First-principles data

When BeSiO₃ in Ibca is calculated with hybrid DFT (HSE06), the calculated band gap is 7.68 eV.

When LiTl₂FeCl₆ in P4/mbm is calculated with r2SCAN+U+rVV10, the calculated band gap is 1.24 eV.